HSE06 gives a (10$\bar{1}$0) slab of Ga$_3$Rh$_2$Ru (space group P$\bar{3}$m1) (film 11.0 angstroms in thickness) a computed bandgap of 0.0 eV.
HISS gives a (101) slab of Ti$_6$CSb$_2$ (space group Fm$\bar{3}$m) (film 4.8 angstroms in thickness) (remark: doubtful) a computed bandgap of 0.5 eV.
WC predicts that a (100) slab of Bi$_3$Pd$_2$Sr$_2$ (space group C2/m) (film 5.3 angstroms in thickness) has a computed bandgap of 0.0 eV.
PBEsol predicts that SrCoZnP (space group P4/nmm) has a computed bandgap of 0.0 eV.
HSE06 gives CdAt$_2$ (space group Fdd2) a computed bandgap of 2.5 eV.
PBEsol gives a (110) slab of Fe$_4$MnHf$_5$ (space group P4/mmm) (film 6.6 angstroms in thickness) a computed bandgap of 0.0 eV.
r²SCAN gives a (100) slab of IrFe$_3$ (space group Pmmn) (film 6.0 angstroms in thickness) a computed bandgap of 0.0 eV.
r²SCAN gives VHfO$_4$ (space group C2/m) a computed bandgap of 0.9 eV.
HSE06 gives the (010) surface of Zr3Ti2TaN6 (space group C2/m) (14.0 Å film) a computed bandgap of 0.0 eV.
HSE06 gives Co$_2$Rh$_3$Ir$_3$Zr$_8$ (space group Cm) a computed bandgap of 0.0 eV.
HSEsol predicts that a (0001) film of Mn2Ga2Si (about 10 Å thick (on the ordered crystal's own axes), with Pb for the outermost Ga) has a computed bandgap of 0.0 eV.
HSE06 gives a (11$\bar{2}$0) slab of NbTa$_2$HfN$_4$ (space group P3m1) (film 4.5 angstroms in thickness) a computed bandgap of 0.0 eV.
vdW-DF-C09 predicts that a (100) slab of Al$_4$RuMo (space group Cmmm) (film 9.0 angstroms in thickness) has a computed bandgap of 0.0 eV.
HSE06 gives NbZrHf$_2$N$_4$ (space group R$\bar{3}$m) a computed bandgap of 0.0 eV.
HSE06 gives a (10$\bar{1}$0) slab of RhSc$_6$As$_2$ (space group P$\bar{6}$2m) (film 6.3 angstroms in thickness) a computed bandgap of 0.0 eV.
HSE06 predicts that a (100) slab of NiCo$_3$ (space group I4/mmm) (film 7.0 angstroms in thickness) has a computed bandgap of 0.0 eV.